Simulation summary

Q: What does r2SCAN meta-GGA give for austinite calcium zinc arsenate hydroxide?
A: The r2SCAN electronic dielectric constant is 3.25.